Compound	Space group	System	Theory	Remark	Electron band mass [m_e]	observed
HfZr2S6	C2/m	-	vdW-DF-cx	doubtful	0.62	-
MgCu2SiSe4	Pmn21	+4.5% biaxial strain in the (010) plane, other dimensions held	DFT (r2SCAN)	-	0.14	-
Mg4Sn3GeSb8	P1	-	DFT-PBEsol	-	0.05	-
C12H16HgN2S8	C2/m	-	r2SCAN+D3(BJ)	-	1.56	-
ordered Mg0.125Zn0.875S	I-42m	-	DFT (r2SCAN)	-	0.21	-
CuMnO2	P-1	-1% uniaxial strain along [100]	DFT-PBEsol	-	0.97	-
carbon dioxide (CO2)	P4_2/mnm	at 8 GPa	r2SCAN+D3(BJ)	-	0.94	-
Ba3ZnAs2O	P4/mmm	at 1 GPa	DFT (LDA)	-	0.26	-
ScB4N5	I-4	-	mBJ	doubtful	1.76	-
Mg3Cd2BeSe6	P3m1	-	DFT (r2SCAN)	-	0.20	-
Cu2ZnSiS2Se2	Fmm2	at 8 GPa	MS2	-	0.20	-
CdI2-type nickel(IV) oxide	-	+1.6% uniaxial strain along [1-100], other dimensions held	optB88-vdW	doubtful: it relaxed to a cell whose proportions differ from the given one's by over 8%	0.78	-
MgHg2Be2Te5	R3m	at 4 GPa	DFT (r2SCAN)	-	0.14	-
KClF6	R-3m	-0.8% biaxial strain in the (11-20) plane	hybrid DFT (HSE06)	doubtful: two programs disagree under PBEsol	1.76	-
Ag4Cd2SnGeS8	Pm	at 1.5 GPa	SCAN	-	0.15	-
GaB3N4	Imm2	at 8 GPa	rev-vdW-DF2	-	0.36	-
HgZn5S5Se	P3m1	-	revTPSS	-	0.16	-
Cs2SrS2O8	R-3m	-	DFT (LDA)	-	0.44	-
lithium metathiogermanate (Li2GeS3)	Imm2	-	DFT (LDA)	-	0.41	-
Sr2ZrTiO6	Fm-3m	-	HISS	-	0.60	-
Ba3ZrTi2O9	Pmm2	at 3 GPa	optB88-vdW	-	0.71	-
Zr4IrRh3As4	P-43m	-	rSCAN	-	0.79	-
Mg3Cd2Zn3Se8	Cm	at 12 GPa	DFT (LDA)	-	0.13	-
C2H9N4O4P	Cc	-	r2SCAN+D4	doubtful	3.36	-
lithium bisulfide (LiHS)	Pmc2_1	-	PBEsol+D3(BJ)	-	0.47	-
Al7As3Sb4	R3m	-	DFT-PBEsol	-	0.14	-
KYHfTiO6	F-43m	at 4 GPa	vdW-DF	-	0.52	-
ReO3-type tungstia	-	at 20 GPa	DFT (LDA)	doubtful	0.22	WO3 (P21/c) at ambient pressure: electron mass = 0.9 m_e (298 K, approximate value)
bismuth tungsten oxide (Bi2WO6)	Aea2	-4.5% biaxial strain in the (001) plane	hybrid DFT (HSE06)	-	1.12	-
half-Heusler TiPtGe	F-43m	+1.5% uniaxial strain along [110]	TASK	doubtful	0.57	-
Cd2Mg3S3Se2	Imm2	-0.8% biaxial strain in the (010) plane	optB88-vdW	-	0.19	-
Li2TlAsS4	I-42m	+1% biaxial strain in the (100) plane	SCAN	-	0.85	-